Simulation summary

α-Ta₅Si₃, ε_biax = -3% in the (110) plane, all other strains zero
functional: PET-OMAD-S (machine-learned potential)
strain energy per atom: 47.15 meV/atom
average in-plane stress (σ_xx + σ_yy)/2 (tensile > 0): -17.36 GPa

palladium platinum cobalt oxide (PdPtCo₂O₄) in C2/m, monoclinic, ε_biax = -1.5% in the (100) plane
functional: GGA-PBEsol
remark: doubtful
strain energy per atom: 6.553 meV/atom

CaZrO3 in Cm, -0.8% biaxial strain in the (010) plane
functional: GGA-PBE
strain energy per atom: 1.052 meV/atom
average in-plane stress (σ_xx + σ_yy)/2 (tensile > 0): -1.212 GPa

ordered GaP₀.₄As₀.₆ in R3m, rhombohedral, ε_biax = -4.5% in the (0001) plane
functional: GFN1-xTB (tight binding)
strain energy per atom: 43.84 meV/atom
average in-plane stress (σ_xx + σ_yy)/2 (tensile > 0): -7.241 GPa

Mo1 N2 O2 Ti1 in C2/m, monoclinic, ε_biax = -1% in the (010) plane
functional: GGA-PBE
strain energy per atom: 2.744 meV/atom
average in-plane stress (σ_xx + σ_yy)/2 (tensile > 0): -3.479 GPa

BaSrCaMgSi2O8 in P3m1, +1.5% uniaxial strain along [0001]
functional: rigid-ion Morse (force field)
strain energy per atom: 1.872 meV/atom
tension-positive uniaxial stress: 2.979 GPa

C11b NbSi₂ in I4/mmm, tetragonal, ε_biax = +1% in the (001) plane
functional: PET-OMat-S (machine-learned potential)
strain energy per atom: 3.039 meV/atom
average in-plane stress (σ_xx + σ_yy)/2 (tensile > 0): 3.220 GPa

As2 Ga1 In2 P1 in Cm, monoclinic, ε_biax = +2% in the (001) plane, all other strains zero
functional: DFT-LDA
strain energy per atom: 9.005 meV/atom
average in-plane stress (σ_xx + σ_yy)/2 (tensile > 0): 2.791 GPa